Simulation summary

compound, symmetry, system, functional, result
K3GeTe3, C2/c, -, r2SCAN+rVV10, net moment 0.0 μB per atom
K2Ni2Si2O7, P-31m, -, r2SCAN+U, bulk modulus 139 GPa
Ba3Bi2O6, I4/mmm, -, HSE06, calculated least direct gap 1.67 eV
ordered Cd0.75Zn0.25O, Pmn2_1, -, r2SCAN+rVV10, net moment 0.0 μB per atom
KPt4Zn2, P4/mmm, -, r²SCAN, density 11.52 g/cm³; energy above competing phases 206 meV/atom; cohesive energy 4.08 eV/atom; states at Fermi level 0.41 per eV per atom
BiScO4, I4_1md, -, G₀W₀@r2SCAN, calculated band gap by G0W0 1.54 eV
CaBeO2, I-42d, -, r²SCAN, shear modulus 57 GPa; Young's modulus 149 GPa
CaBi4Si3O13, P63, (10-10) surface, r²SCAN, surface energy 0.8 J/m²